DFT results

PCl3 adsorbed on bare Si(100), with buckled dimers (p(2×2)) (1.18 nm² cell) was studied in r2SCAN+rVV10, where its shortest distance from the molecule's P to the surface's Si equals 2.30 Å.